Calculated properties

r2SCAN+D3(BJ) gives a sheet of ZrSnS4 [P2/m] (2 layers) an IP of 6.92 eV. B3LYP gives the rhombohedral tetraaluminium tricarbide (11$\bar{2}$0) surface [R$\bar{3}$m, #166] (8.3 Å thick layer) an IP of 5.23 eV.